Simulation summary

Formula, Space group, Method, Result, experiment
Ag2HgSiS4, I-42m, r²SCAN+D3(BJ)-ATM+SOC, volume 22.0 Å³/atom, -
NiAuAg2, R3m, AM05, density of states within about 0.2 eV of the Fermi level 0.626 states/eV per atom; mean Fermi velocity 4.987 10⁵ m/s; spin polarisation near the Fermi level -31.11 %; largest spin moment on one atom 0.283 μB, -
Ag4Cu4BiSb3, P-43m, DFT-HSE06, volume 20.1 Å³/atom, -
Zr2SnS2Se4, P3m1, DFT (LDA), energy of formation -1.10 eV/atom, -
ordered VMo0.75W0.25, Fmmm, r²SCAN+SOC, density of states within about 0.4 eV of the Fermi level 0.907 states/eV per atom; energy of mixing from VMo and VW in the Cmmm structure 1.225 meV/atom, -
RhPSe, P213, DFT-r2SCAN, lattice constant a 5.825 Å; density 7.153 g/cm³; mean distance to the nearest neighbour 2.326 Å, "a = 5.795 Å (pyrite type, 298 K, ordered), density = 7.26 g/cm³ (pyrite type, 298 K, ordered, X-ray density)"
MgLa2HfO6, R-3, DFT-r2SCAN, volume 13.1 Å³/atom, -
Ga2AlAsSe3, Cm, PBE0-1/3, volume 24.5 Å³/atom, -